Q: What does HSE06 give for VGeO4 [Pmmn] (remark: doubtful: it includes the strain energy of another functional's geometry)?
A: The total-energy difference E − E(ordered I41md) is 1.595 meV/atom.

Q: What does LDA give for SnZrO4 [Pmmm] (remark: doubtful: it includes the strain energy of another functional's geometry)?
A: The total-energy difference E − E(ordered I41md) is -33.52 meV/atom.